Calculated properties

1. zinc blende gallium arsenide (F-43m, #216), arsenic antisite on the gallium site adjacent to a carbon substitutional on arsenic, defect charge +1, point group C3v: PBEsol at r2SCAN's lattice C-As bond distance at the defect in the 64-site cell with one k-point 2.029 Å